Ti2GeSi3 (Pmmn), dilute As solute by r2SCAN meta-GGA (remark: it replaces Ge; with a chemical potential of 0.0 eV for the replaced atom) => impurity solution energy relative to its pure element 0.12 eV